Computed values

compound & system & method & remark & (0/-1) charge transition level above the VBM of In0.5Ga0.5As [eV] \\
\hline
As dangling bond (backed by one As, one Ga and one In) with O in place of the As near the interface of Al2O3 on As-terminated In0.5Ga0.5As(001) & 0.9 Å into the In0.5Ga0.5As from interface 1, the upper As-terminated (001) face of In0.5Ga0.5As against Al2O3 & TASK & one site in one model; a metastable level in HSE06; the same calculation in HSE06 missed its lab check & 0.07 \\